In2Al4As5Sb (space group P3m1, trigonal), at 8 GPa | AM05 | theoretical smallest direct gap: 0.822 eV
AgF2 (space group Cmce, orthorhombic), +1.5% biaxial strain in the (010) plane | r²SCAN | density of states within about 0.2 eV of the Fermi level: 0.519 states/eV per atom
Fe4Pt3Ni (space group Pmmm, orthorhombic), on the lattice of Fe4Co3Ni | GGA-PBEsol | net magnetic moment: 1.46 μB per atom
ordered SnS0.5Se1.5 (space group Pmn2_1, orthorhombic) | B1WC | theoretical smallest direct gap: 1.435 eV
Li2CdSi (space group Fm-3m, cubic) | LDA | bulk modulus: 59 GPa
Pb5Bi2O2 (space group P4/mmm, tetragonal) | r²SCAN | formation energy: -0.43 eV per atom
Sc2Nb2O7 (space group Fd-3m, cubic) | MACE-MPA-0 (machine-learned potential) | volume: 11.5 Å³ per atom
Lu6UO12 (space group R-3, rhombohedral) | r²SCAN | volume: 13.4 Å³ per atom